Cu at the Σ7 (321)[-111] symmetric tilt grain boundary in fcc Ir, substituting on the most open Ir site, one solute atom per 0.83 nm² by r2SCAN (remark: this method missed its lab check) => energy of the segregated solute minus that of the solute on a substitutional site in bulk Ir -0.12 eV